DFT results

Q: What does DFT (r2SCAN) give for sodium yttrium bromide (Na3YBr6) [P2_1/c]?
A: The volume is 29.6 A^3/atom.

Task: estimate the DFT (r2SCAN) result for Mn2ScSe4Tl [P-3m1].
Answer: volume 25.7 A^3/atom

Task: estimate the r2SCAN+rVV10 result for Cu3PO4 [I-42m] (no spin).
Answer: volume 11.0 A^3/atom

Q: What does r2SCAN+U+rVV10 give for Co2O3 [C2/m]?
A: The volume is 10.4 A^3/atom.

Q: What does r2SCAN+U give for F6FeRb3 [Fm-3m]?
A: The volume is 18.8 A^3/atom.

Q: What does r2SCAN+U give for Cl5MnNa2 [C2/m]?
A: The volume is 25.9 A^3/atom.

Task: estimate the DFT (r2SCAN) result for CsGa2H8Na [R-3].
Answer: volume 16.7 A^3/atom

Task: estimate the DFT (PBE) result for Hf3Lu2O9 [P1].
Answer: volume 12.3 A^3/atom

Task: estimate the r2SCAN+rVV10 result for AsRb3Te3 [P-1].
Answer: volume 40.7 A^3/atom

Task: estimate the DFT (r2SCAN) result for PReZr [P-62m].
Answer: volume 15.5 A^3/atom

Q: What does DFT (r2SCAN) give for F6KMg2Na [Fm-3m]?
A: The volume is 12.2 A^3/atom.

Task: estimate the DFT (r2SCAN) result for B2F7Li [C2/m].
Answer: volume 12.0 A^3/atom